Simulation summary

r²SCAN with spin–orbit coupling run on Ca2Co2Ga (Immm) finished: Co orbital moment for magnetization along [1 −0.29 0] = 0.080 μ_B
r²SCAN with spin–orbit coupling run on CrNbP (Pnma, orthorhombic) finished: μ_orb of Cr (spins ∥ b) = 0.010 μ_B, orbital moment of Cr for a-axis magnetisation = 0.009 μ_B
r²SCAN with spin–orbit coupling run on Co₅Cr (Amm2, orthorhombic) finished: orbital moment of Cr for a-axis magnetisation = -0.011 μ_B
r²SCAN with spin–orbit coupling run on FeNb₄Ru₅ (C2/m, monoclinic) finished: μ_orb of Fe (spins ∥ b) = 0.053 μ_B, Fe orbital moment for magnetization along [0.56 0 1] = 0.044 μ_B
r²SCAN with spin–orbit coupling run on CrCsOP₂S₆ (C2, monoclinic) finished: μ_orb of Cr (spins ∥ b) = -0.018 μ_B, Cr orbital moment for magnetization along [1 0 0.84] = -0.026 μ_B
r²SCAN with spin–orbit coupling run on Rb2MnBrCl5 (I4mm) finished: orbital moment of Mn for a-axis magnetisation = 0.014 μ_B, orbital moment of Br for a-axis magnetisation = 0.019 μ_B
r²SCAN with spin–orbit coupling run on Cu₃Ni₂Rh₄ (C2/m, monoclinic) finished: Ni orbital moment for magnetization along [−0.97 0 1] = 0.066 μ_B
r²SCAN with spin–orbit coupling run on FeMn₃O₈ (P6₃mc, hexagonal) finished: m_orb(Mn) for M ∥ c = -0.013 μ_B, m_orb(Fe) for M ∥ c = 0.010 μ_B, orbital moment of Mn for a-axis magnetisation = -0.012 μ_B, orbital moment of Fe for a-axis magnetisation = 0.013 μ_B